First-principles data

LDA run on MgGeP₂ [I4̄2d, #122] finished: computed widest DOS gap near the Fermi level EF = 1.375 eV, computed highest occupied to lowest unoccupied eigenvalue gap = 1.375 eV; vs experiment: MgGeP2 (sphalerite, F-43m): band gap = 2.0 eV
MS2 run on NaLiSiH₆ [P312, #149], neutral Li-site vacancy, calculated in a cell of 72 atoms finished: M_tot per cell = 1 Bohr magnetons, maximum spin magnetic moment on a single atom = 0.041 Bohr magnetons
rVV10 run on TaSnSSe3 [Pm] finished: V/N = 25.5 Å^3/atom
MACE-MPA-0 (machine-learned potential) run on Pt₂Pd₃ [I4/mmm, #139], neutral Pd-site vacancy (next to 8 Pd and 4 Pt), 25-atom host supercell, Pd-rich regime finished: formation enthalpy = 1.21 eV
HSE run on Sc₂Pd₅Al [Pbam, #55], La on the Sc site, substituted fraction x = 1/8 finished: density of states within about 0.4 eV of the Fermi energy = 0.396 states/eV per atom
BEEF-vdW run on B19 VPt(001), 4.7 Å thick layer finished: E_vac − EF = 5.28 eV
r²SCAN run on Zr₃Co₈In [P3m1, #156], Pd on the Co site (site 2 of 4), substituted fraction x = 1/24 finished: ΔE_sub = -0.46 eV
GGA-PBEsol run on full-Heusler Co₂MnGa, neutral Co-site vacancy, calculated in a cell of 32 atoms finished: mean radial displacement of the defect's first coordination shell (positive outward) = -0.092 Å, max. displacement of host atoms = 0.120 Å
r²SCAN run on Ba₂PtZn₃Ga₄ [P4̄m2, #115], Ni on the Pt site, substituted fraction x = 1/4 finished: a-axis lattice constant = 4.487 Å, unit cell dimension c = 10.75 Å, average distance from the impurity site to the 4 nearest atoms = 2.479 Å, atomic volume change ΔΩ/Ω0 = -0.583 %
GGA-PBEsol run on Ti₂Pd₂Ag(100) [P4/mbm, #127], 3.7 Å thick layer finished: density of states within about 0.2 eV of the Fermi energy = 1.481 states/eV per atom
v2-sregTM run on NbVMn₂ [P4/mmm, #123], Mg on the Mn site, 12.5% Mg-doped finished: density of states within about 0.4 eV of the Fermi energy = 0.601 states/eV per atom
r2SCAN+rVV10 run on Ni₂Si(010) [Pmmn, #59], 5.6 Å thick layer finished: E_vac − EF = 5.06 eV; vs experiment: Ni2Si (Pnma): work function = 4.94 eV
r2SCAN+rVV10 run on kotoite-type Co₃B₂O₆, Ga on the Co site (site 2 of 2), substituted fraction x = 1/12 (remark: not the ground state) finished: M_tot per cell = 32 Bohr magnetons, maximum spin magnetic moment on a single atom = 2.636 Bohr magnetons
MS-B86bl run on VNb4O12 [P1], Hf substituting for Nb (site 2 of 4), 1 in 8 finished: computed highest occupied to lowest unoccupied eigenvalue gap = 0.860 eV
SG4 run on Ni₄ZnAl₃(110) [P4/mmm, #123], 6.1 Å thick layer finished: E_vac − EF = 4.73 eV
mBEEF run on Rh₇Pt₂(0001) [P3̄1m, #162], 13.2 Å thick layer (remark: doubtful: it includes the strain energy of another functional's geometry) finished: γ_surf = 2.20 J m-2
GGA-PBEsol run on Ti₃VC₂Sb₂(112̄0) [P3m1, #156], 6.4 Å thick layer finished: density of states within about 0.2 eV of the Fermi energy = 0.614 states/eV per atom
HLE17 run on Ba₂TiSnO₆ [Fm3̄m, #225], N on the O site, substituted fraction x = 1/24 finished: M_tot per cell = 1 Bohr magnetons, maximum spin magnetic moment on a single atom = 0.687 Bohr magnetons
LDA run on AgAl₆ [R3̄m, #166], Pb on the Ag site, substituted fraction x = 1/4 finished: density of states within about 0.4 eV of the Fermi energy = 0.363 states/eV per atom
HSE run on Mg₂Zn₄S₅Se [P1, #1] finished: E_form = -1.12 eV per atom
GGA-PBEsol run on ordered In₀.₅Ga₀.₅As₀.₃₇₅Sb₀.₆₂₅ [Pmm2, #25], Sn on the Sb site (site 2 of 5), substituted fraction x = 1/10 finished: computed highest occupied to lowest unoccupied eigenvalue gap = 0.000 eV
r²SCAN run on BaRu₂O₈ [C2/m, #12] finished: density of states within about 0.4 eV of the Fermi energy = 0.452 states/eV per atom, spin polarization P close to the Fermi level = 87.11 %, maximum spin magnetic moment on a single atom = 0.455 Bohr magnetons
GGA-PBEsol run on Nb₃Au(110) [P4/mmm, #123], 11.9 Å thick layer finished: γ_surf = 2.12 J m-2
mTASK run on CeNiSb₂(100) [P4/nmm, #129], 13.0 Å thick layer finished: computed Eg = 0.00 eV